crystal  symmetry  functional  remark  result
thiogallate-type cadmium thioaluminate  -  r2SCAN  signs depend on the cell's orientation  piezoelectric matrix element e<sub>14</sub> (stress-charge form) 0.25 C m⁻²; piezoelectric matrix element e<sub>15</sub> (stress-charge form) -0.11 C m⁻²; piezoelectric matrix element e<sub>31</sub> (stress-charge form) -0.07 C m⁻²; piezoelectric matrix element e<sub>36</sub> (stress-charge form) 0.26 C m⁻²
Cr<sub>4</sub>FeMgO<sub>8</sub>  Cm, monoclinic  r²SCAN+U and HSE06  signs depend on the cell's orientation  piezoelectric matrix element e<sub>11</sub> (stress-charge form) 0.06 C m⁻²; piezoelectric matrix element e<sub>12</sub> (stress-charge form) 0.07 C m⁻²; piezoelectric matrix element e<sub>13</sub> (stress-charge form) -0.14 C m⁻²; piezoelectric matrix element e<sub>15</sub> (stress-charge form) -0.03 C m⁻²; piezoelectric matrix element e<sub>24</sub> (stress-charge form) -0.16 C m⁻²; piezoelectric matrix element e<sub>26</sub> (stress-charge form) -0.23 C m⁻²
HgAgAsS<sub>3</sub>  Cc, monoclinic  r2SCAN  signs depend on the cell's orientation  piezoelectric matrix element e<sub>11</sub> (stress-charge form) 0.15 C m⁻²; piezoelectric matrix element e<sub>12</sub> (stress-charge form) 0.07 C m⁻²; piezoelectric matrix element e<sub>13</sub> (stress-charge form) 0.06 C m⁻²; piezoelectric matrix element e<sub>15</sub> (stress-charge form) 0.14 C m⁻²; piezoelectric matrix element e<sub>24</sub> (stress-charge form) 0.07 C m⁻²; piezoelectric matrix element e<sub>26</sub> (stress-charge form) 0.06 C m⁻²
P2Se2O9  Cc  r2SCAN  signs depend on the cell's orientation  piezoelectric matrix element e<sub>11</sub> (stress-charge form) -0.13 C m⁻²; piezoelectric matrix element e<sub>12</sub> (stress-charge form) 0.92 C m⁻²; piezoelectric matrix element e<sub>13</sub> (stress-charge form) -0.01 C m⁻²; piezoelectric matrix element e<sub>15</sub> (stress-charge form) -0.47 C m⁻²; piezoelectric matrix element e<sub>24</sub> (stress-charge form) -0.12 C m⁻²; piezoelectric matrix element e<sub>26</sub> (stress-charge form) -0.42 C m⁻²
CIPS (CuInP2S6)  Cc  r²SCAN+rVV10 and r²SCAN  signs depend on the cell's orientation  piezoelectric matrix element e<sub>31</sub> (stress-charge form) -0.02 C m⁻²; piezoelectric matrix element e<sub>32</sub> (stress-charge form) -0.03 C m⁻²; piezoelectric matrix element e<sub>33</sub> (stress-charge form) 0.32 C m⁻²; piezoelectric matrix element e<sub>35</sub> (stress-charge form) 0.05 C m⁻²
AlGaInSb<sub>3</sub>  Imm2, orthorhombic  r²SCAN+rVV10 and r²SCAN  signs depend on the cell's orientation  piezoelectric matrix element e<sub>15</sub> (stress-charge form) -0.14 C m⁻²; piezoelectric matrix element e<sub>24</sub> (stress-charge form) 0.12 C m⁻²; piezoelectric matrix element e<sub>31</sub> (stress-charge form) -0.13 C m⁻²; piezoelectric matrix element e<sub>32</sub> (stress-charge form) 0.14 C m⁻²; piezoelectric matrix element e<sub>33</sub> (stress-charge form) 0.00 C m⁻²
Sc2TeO6  P321  r2SCAN  signs depend on the cell's orientation  piezoelectric matrix element e<sub>11</sub> (stress-charge form) 0.17 C m⁻²; piezoelectric matrix element e<sub>14</sub> (stress-charge form) 0.02 C m⁻²
TiBi<sub>2</sub>O<sub>5</sub>  Cmc2<sub>1</sub>, orthorhombic  r2SCAN  signs depend on the cell's orientation  piezoelectric matrix element e<sub>15</sub> (stress-charge form) -0.24 C m⁻²; piezoelectric matrix element e<sub>24</sub> (stress-charge form) 0.79 C m⁻²; piezoelectric matrix element e<sub>31</sub> (stress-charge form) 1.40 C m⁻²; piezoelectric matrix element e<sub>32</sub> (stress-charge form) 1.55 C m⁻²; piezoelectric matrix element e<sub>33</sub> (stress-charge form) 2.12 C m⁻²